{"compound": "diamond cubic Si", "space_group": "Fd-3m", "system": "Sn on Si's site next to a vacancy of Si, charge 0, spin 1, about D3d symmetry, nucleus: Si with 3 Si at 2.35 to 2.40 Å and 1 Sn at 2.86 Å, with the most spin, mean of 6 alike", "method": "DD-PBE0 on HSE06 geometries", "remark": "the ground state is unsure; the isotropic part lacks core polarization", "isotropic ²⁹Si hyperfine parameter A_iso [MHz]": -63.5, "anisotropic HF interaction constant b for ²⁹Si (defined by A∥ = a + 2b) [MHz]": -10.0}